Computed values

| Compound | Case | Method | Remark | N 1s photoemission binding-energy shift ΔE_b from the N site bonded to 2 C and Zr in an isolated TEMAZr molecule [eV] |
|---|---|---|---|---|
| amorphous SiO2 with 4.1 OH groups/nm² | N atom (in C12H34N4Zr; bonded to 2 C and Zr; one of 2 alike) of reacted Zr(NEtMe)4 (turned into C12H34N4Zr (with H2 from the slab, on O)), adsorbate coverage of 0.69 per nm² | HSE06 ΔSCF on r2SCAN+rVV10 geometries | not checked against measurements; one small patch, and a learned potential made the glass; the surface is metastable, as it has a lower form; other products may be lower | 1.17 |